First-principles data

RbLi11TaSb3S16 (P21) by r2SCAN+rVV10 → magnetic moment per atom 0.00 μB/atom
Pd3TeO6 (Ia-3, no. 206) by DFT-HSE06 → calculated energy gap 0.58 eV
AgBiI4 (111) (P2/c, no. 13) by r2SCAN+D4 (remark: perhaps lowered by a distortion) → E_surf 0.17 J/m^2
cubic SrTiO3 by r2SCAN (on a learned potential's structures, which DFT didn't relax again where its forces were small, with any size correction from that potential's own relaxations) → migration barrier E_m for 3D O diffusion by the vacancy mechanism 0.53 eV
BiAsO4 (P21/m, no. 11) by G0W0 with spin-orbit coupling → calculated energy gap 5.39 eV
TlAgThS3 (Cmcm, no. 63) by DFT-r2SCAN → mean atomic volume 26.2 A^3/atom
SrV11As8O35 (P4) by r2SCAN+U → incompressibility 35 GPa
MgZr12Al3 (P4/mmm, no. 123) by DFT-r2SCAN → calculated density 5.84 g/cm^3, energy relative to the most stable decomposition products 12 meV atom⁻¹, cohesive energy E_c 5.27 eV/atom, density of states at the Fermi energy 0.83 per eV per atom
tetragonal WO3 (P4/ncc, no. 130) by DFT-HSE06 → calculated energy gap 2.38 eV [measured: WO3 (P21/c): band gap = 2.7 eV]
BaSrSn (001) (Pnma, no. 62) by DFT-PBEsol → E_surf 0.53 J/m^2
HfZr2O6 (Pbca, no. 61) by DFT-r2SCAN → magnetic moment per atom 0.00 μB/atom
K5InMo4O16 (C2/c, no. 15) by DFT-r2SCAN → calculated density 3.72 g/cm^3, energy relative to the most stable decomposition products -12 meV atom⁻¹, cohesive energy E_c 5.10 eV/atom
Ta2MoN3 (P-62m, no. 189) by DFT-r2SCAN → incompressibility 356 GPa
BaO6 (P41212, no. 92) by DFT-r2SCAN → maximum local magnetic moment 0.31 μB, magnetic polarization J 0.00 T, FM stabilisation energy against the most favourable competing order -1 meV per magnetic atom
TcSn15Ge31Si16S (P1, no. 1) by DFT-r2SCAN (remark: the magnetic order is undecided) → magnetic moment per atom 0.05 μB/atom
Sc2Al4O9 (P-3c1, no. 165) by DFT-HSE06 → magnetic moment per atom 0.00 μB/atom
InAl3N4 (010) (Pmn21, no. 31) by DFT-r2SCAN → ionisation energy 5.35 eV
MgMnV2O8 (C2/m, no. 12) by r2SCAN+U → heat of formation -2.35 eV/atom
GdLu2H3O3 (I-4m2) by DFT-r2SCAN → mean atomic volume 11.8 A^3/atom
Bi4Ti3O12 (I-43d) by r2SCAN, with faces that a learned potential relaxed and DFT didn't → formation energy of a 5 nm nanoparticle from MLIP-relaxed slabs (no DFT relaxation) -2.155 eV/atom
MgGaBO4 (Imma, no. 74) by DFT-r2SCAN → heat of formation -2.27 eV/atom
Co5Ni2Pt5 (113) (P4/mmm, no. 123) by DFT-r2SCAN → work function φ 5.02 eV
NaTlCu12Al16Th2O48 (Cmmm, no. 65) by DFT-r2SCAN → incompressibility 230 GPa
YCuTe2 (P-3m1) by r2SCAN+D4 → calculated density 5.93 g/cm^3, energy relative to the most stable decomposition products 103 meV atom⁻¹
Cu5AuGa2Al4O12 (P2/m, no. 10) by DFT-r2SCAN → mean atomic volume 10.4 A^3/atom
LiSn2O3(OH)3 (13-1) (Cm, no. 8) by r2SCAN+rVV10 → E_surf 0.97 J/m^2
CsNdZnTe3 (Cmcm) by the study of doping limits (r2SCAN, against HSE06's band edges) → p-type doping limit relative to the valence band maximum -0.25 eV, n-type doping limit below the conduction band minimum 0.35 eV
LuScTi4Ni8Pd10 (P4/mmm), neutral Ti vacancy by DFT-r2SCAN → ΔM_tot per vacancy 1.55 μB
V2Re (I4/mmm), (105) surface by DFT-r2SCAN → E_surf 3.53 J/m^2
fcc Fe (331) (Fm-3m, no. 225) by DFT-r2SCAN → E_surf 2.43 J/m^2 [measured: Fe (γ, Fm-3m): mean surface energy = 2.1 J/m² (polycrystal)]
Sc2Co3Ga (P63/mmc), (10-12) surface by DFT-r2SCAN → work function φ 3.29 eV
Sc2Hf3Ir3Cu2Sn2Sb3 (Imm2, no. 44) by DFT-r2SCAN → calculated density 10.44 g/cm^3, energy relative to the most stable decomposition products 19 meV atom⁻¹, cohesive energy E_c 5.55 eV/atom